With SCAN+rVV10, we obtain for CeHI2 (space group P63/mmc) a net magnetic moment of 0.2 μB/atom.
With HSE06, we obtain for Fe3GaSi2 (space group P6/mmm) a net magnetic moment of 0.0 μB/atom.
Calculations on Li2CdTi6C3 (space group Cm, no. 8) with GAM yield a net magnetic moment of 0.0 μB/atom.
With HSE06+D3(BJ), we obtain for UNI (space group P4/nmm, no. 129) a net magnetic moment of 0.7 μB/atom.